Simulation summary

clean Ir(111), Al atom (in CH3Al; bonded to C, and to 3 Ir of the surface) of reacted AlHMe2 (split into CH3Al (on Ir), H (on Ir) and CH3 (on Ir)), coverage 0.98 per nm² by r²SCAN ΔSCF on r²SCAN+rVV10 geometries (remark: its lab check passed, but had no case like this; its calibration, in a metal, may not carry over; other products may be lower) → Al 2p3/2 BE (vs. EF, one-point calibration to experiment) 72.34 eV